Computed values

## one Ca atom on suspended single-layer h-BN with a 21.8° tilt GB made of 5-7 rings, B-B bonded
r2SCAN+rVV10 results
remark: not checked against measurements
ΔE‡ for downward passage through the sheet, relative to the landing site on the upper face: 5.12 eV
activation energy for passing through the sheet from below, starting from the landing site: 5.08 eV

## single In atom on S-deficient freestanding monolayer 1T-HfS2, one S atom removed from the top surface
r2SCAN+rVV10 results
remark: not checked against measurements
ΔE‡ for downward passage through the sheet, relative to the landing site on the upper face: 3.88 eV
activation energy for passing through the sheet from below, starting from the landing site: 3.44 eV

## one Nb atom on free-standing monolayer 1T-ZrS2 with one S vacancy in the upper face
r2SCAN+rVV10 results
remark: not checked against measurements
ΔE‡ for downward passage through the sheet, relative to the landing site on the upper face: 1.52 eV
activation energy for passing through the sheet from below, starting from the landing site: 2.27 eV

## Nb on free-standing divacancy graphene
r2SCAN+rVV10 results
remark: not checked against measurements; leaving the opening costs more
penetration barrier through the sheet from the landing site: 2.27 eV

## single Rh adatom on free-standing pristine monolayer 1H-MoS2 under 6% biaxial tensile strain
r2SCAN+rVV10 results
remark: not checked against measurements; a trap on the path costs more to leave
penetration barrier through the sheet from the landing site: 1.04 eV

## lone Pt atom on free-standing trigonal-prismatic (1H) monolayer MoS2 with two O replacing the stacked S pair of one column
rev-vdW-DF2 on r2SCAN+rVV10 geometries results
remark: not checked against measurements
penetration barrier through the sheet from the landing site: 3.84 eV

## one Pt atom on free-standing monolayer h-BN with a four-atom hole (one N and its three neighbours) whose 6 rim atoms each carry one H
rev-vdW-DF2 on r2SCAN+rVV10 geometries results
remark: not checked against measurements
penetration barrier through the sheet from the landing site: 1.07 eV

## individual Cu atom on a free-standing 1H-WS2 membrane with a defect cut from its upper face by removing one W and three S atoms bonded to it
r2SCAN+rVV10 results
remark: not checked against measurements; leaving the opening costs more
ΔE‡ for downward passage through the sheet, relative to the landing site on the upper face: 0.07 eV
activation energy for passing through the sheet from below, starting from the landing site: 0.00 eV

## one Li atom on free-standing graphene with a six-atom hole (one ring) whose 6 rim atoms each carry one H
r2SCAN+rVV10 results
remark: not checked against measurements
penetration barrier through the sheet from the landing site: 1.21 eV

## isolated Hf atom on a suspended pristine 1T-HfSe2 monolayer
RPBE on r2SCAN+rVV10 geometries results
remark: not checked against measurements; assumes that the spin changes freely
penetration barrier through the sheet from the landing site: 1.52 eV

## one Pt atom on free-standing monolayer 1H-WSe2 with one Se vacancy in the upper face
rev-vdW-DF2 on r2SCAN+rVV10 geometries results
remark: not checked against measurements
ΔE‡ for downward passage through the sheet, relative to the landing site on the upper face: 4.97 eV
activation energy for passing through the sheet from below, starting from the landing site: 1.66 eV

## one Mo atom on free-standing graphene with a single C vacancy whose 3 rim atoms are replaced by N
rev-vdW-DF2 on r2SCAN+rVV10 geometries results
remark: not checked against measurements; leaving the opening costs more
penetration barrier through the sheet from the landing site: 2.48 eV